When an N vacancy with added 2 H near the interface of Al2O3 on Al0.25Ga0.75N(0001) (1.5 Å into the Al0.25Ga0.75N from interface 1, the Ga face, (0001), of Al0.25Ga0.75N against Al2O3) is calculated with HSE06 (remark: one site in one model; this method missed its lab check), the isotropic Ga-69 hyperfine coupling of the atom with the most spin (charge state 0) is 2435.7 MHz.

When a V_O–2H complex near the a-Al<sub>2</sub>O<sub>3</sub>/β-Ga<sub>2</sub>O<sub>3</sub>(-201) interface (3.3 Å into the β-Ga2O3 from interface 1) is calculated with HSE06 (remark: one site in one model; this method missed its lab check), the isotropic Ga-69 hyperfine coupling of the atom with the most spin (charge state +1) is 1219.0 MHz.